{"formula": "Rb₃AuI₂(100) slab", "sg": "I4/mmm, #139", "case": "10.2 Å film", "xc": "r2SCAN", "E_vac − E_CBM [eV]": 1.79}
{"formula": "In₃As₂Sb(110) slab", "sg": "Cmc2₁, #36", "case": "8.6 Å film", "xc": "LDA", "E_vac − E_CBM [eV]": 4.04}
{"formula": "HfSnO4", "sg": "P2/c", "case": "(001) surface, 10.5 Å film", "xc": "HSE06", "E_vac − E_CBM [eV]": 3.70}
{"formula": "strontium fluorotitanate", "case": "(110)-oriented slab, about 9 Å thick (on the ordered crystal's own axes), with Cl for the outermost F", "xc": "r2SCAN", "E_vac − E_CBM [eV]": 5.16}
{"formula": "Sr₃BeN₂O(110) slab", "sg": "P4/mmm, #123", "case": "7.9 Å film", "xc": "r2SCAN+rVV10", "E_vac − E_CBM [eV]": 1.76}
{"formula": "bismuth fluoride(100) slab", "sg": "Cmcm, #63", "case": "9.5 Å film", "xc": "r2SCAN+D4+SOC", "E_vac − E_CBM [eV]": 2.98}
{"formula": "zinc tetracyanidoborate", "sg": "P-3m1, #164", "case": "two-dimensional (2D) nanosheet, 1 layer", "xc": "LDA", "E_vac − E_CBM [eV]": 4.80}
{"formula": "ordered Cs₀.₅K₀.₅NaTe(10-10) slab", "sg": "P-3m1, #164", "case": "4.6 Å film", "xc": "HSE06", "E_vac − E_CBM [eV]": 1.90}
{"formula": "In2Ga3P5", "sg": "I-4m2", "case": "(100) surface, 5.9 Å film", "xc": "optB88-vdW", "E_vac − E_CBM [eV]": 5.01}
{"formula": "ordered Mg₀.₅Cd₀.₅S₀.₇₅Te₀.₂₅(11-20) slab", "sg": "R3m, #160", "case": "6.3 Å film", "xc": "PBEsol", "E_vac − E_CBM [eV]": 3.78}
{"formula": "Mg2Cd3S2Se3", "sg": "Cm", "case": "(010) surface, 8.4 Å film", "xc": "r2SCAN", "E_vac − E_CBM [eV]": 3.81}
{"formula": "LaAgSeTe", "sg": "R-3m", "case": "(11-20) surface, 4.7 Å film", "xc": "LDA", "E_vac − E_CBM [eV]": 3.74}
{"formula": "titanium trisulphide", "sg": "Cmcm, #63", "case": "two-dimensional (2D) nanosheet, 2 layers", "xc": "HISS", "E_vac − E_CBM [eV]": 4.64}
{"formula": "Bi₂AsS₂(010) slab", "sg": "C2/m, #12", "case": "4.0 Å film", "xc": "LDA", "E_vac − E_CBM [eV]": 4.04}
{"formula": "SrAlSiH", "case": "(11-20)-oriented slab, about 8 Å thick, with Cl for the outermost H", "xc": "rev-vdW-DF2", "E_vac − E_CBM [eV]": 3.89}
{"formula": "BaThSb2", "sg": "R-3m", "case": "(11-20) surface, 4.6 Å film", "xc": "HISS", "E_vac − E_CBM [eV]": 2.76}
{"formula": "YTeBr", "sg": "Pmmn, #59", "case": "two-dimensional (2D) nanosheet, 1 layer", "xc": "HSE06+D3", "E_vac − E_CBM [eV]": 3.80}
{"formula": "Hf₂VS₃Se₃", "sg": "Cm, #8", "case": "two-dimensional (2D) nanosheet, 1 layer", "xc": "HSE06+D3(BJ)", "remark": "doubtful", "E_vac − E_CBM [eV]": 5.63}
{"formula": "In2S3", "sg": "R-3c", "case": "(11-20) surface, 6.6 Å film", "xc": "PBEsol", "E_vac − E_CBM [eV]": 5.28}
{"formula": "ordered In₁.₅Al₀.₅NAs(010) slab", "sg": "Cm, #8", "case": "3.6 Å film", "xc": "r2SCAN+rVV10", "E_vac − E_CBM [eV]": 3.71}
{"formula": "ordered Cd₀.₈Zn₀.₂O(11-20) slab", "sg": "R3m, #160", "case": "7.0 Å film", "xc": "HSE06", "E_vac − E_CBM [eV]": 4.63}
{"formula": "ordered In₀.₅Al₀.₅Se(100) slab", "sg": "C2/c, #15", "case": "12.0 Å film", "xc": "HISS", "E_vac − E_CBM [eV]": 5.15}
{"formula": "ordered Cd₀.₂Hg₀.₈S₀.₂Se₀.₈(010) slab", "sg": "Imm2, #44", "case": "8.6 Å film", "xc": "r2SCAN", "E_vac − E_CBM [eV]": 4.70}
{"formula": "ScInS3", "sg": "P21/m", "case": "sheet, 1 layer", "xc": "HSE06+D3", "E_vac − E_CBM [eV]": 4.11}
{"formula": "YHOSe(010) slab", "sg": "P2₁/m, #11", "case": "13.8 Å film", "xc": "r2SCAN", "E_vac − E_CBM [eV]": 2.22}
{"formula": "MgInBr₃(010) slab", "sg": "Pnma, #62", "case": "7.8 Å film", "xc": "AM05", "E_vac − E_CBM [eV]": 2.68}
{"formula": "Fr₄RbBr₅(100) slab", "sg": "Immm, #71", "case": "10.2 Å film", "xc": "PBEsol", "E_vac − E_CBM [eV]": 1.75}
{"formula": "ordered Rb₀.₅Li₀.₅Br(100) slab", "sg": "Immm, #71", "case": "4.3 Å film", "xc": "HSE06", "E_vac − E_CBM [eV]": 1.51}
{"formula": "yttrium sesquitelluride(001) slab", "sg": "Fddd, #70", "case": "12.9 Å film", "xc": "HSE06", "E_vac − E_CBM [eV]": 3.70}
{"formula": "MgTeMoO₆", "case": "vanadium at the Mo position in a sheet, 1 in 4", "xc": "HSEsol", "remark": "doubtful", "E_vac − E_CBM [eV]": 7.78}
{"formula": "CaAl2Si2-type BaMg2As2", "sg": "P-3m1", "case": "(11-20) surface, 13.4 Å film", "xc": "BLYP", "E_vac − E_CBM [eV]": 2.46}
{"formula": "ordered Ga₀.₅Al₀.₅Se₀.₅S₀.₅", "sg": "P-3m1, #164", "case": "two-dimensional (2D) nanosheet, 1 layer", "xc": "rVV10", "remark": "doubtful", "E_vac − E_CBM [eV]": 3.58}